DFT results

Crystal & Space group & Functional & Wigner coherence term as a fraction of the total lattice thermal conductivity at 300 K (r2SCAN, Boltzmann transport) [%] & κ_L anisotropy (max/min) at 300 K from the r²SCAN phonon BTE & Lowest directional κ_L at 300 K (r2SCAN) [W/m-K] & Mean fractional phonon linewidth at T = 300 K from r²SCAN Boltzmann transport calculations [%] & r2SCAN BTE lattice thermal conductivity at 300 K, averaged over x, y and z [W/m-K] \\
\hline
beryllium orthosilicate & Pnma & Boltzmann equation in r2SCAN & 0.78 & 1.54 & 53.8 & 0.38 & 64.34 \\